Q: What does PET-OMAD-S (machine-learned potential) give for the (010) surface of Cs2NaVO4 (P21/m) (9.2 Å film)?
A: The specific surface energy is 0.36 J/m2.

Task: estimate the r2SCAN+rVV10 result for the (100) facet of Fe4 Pd2 Pt3 (No. 12) (8.0 Å thick film).
Answer: specific surface energy 2.41 J/m2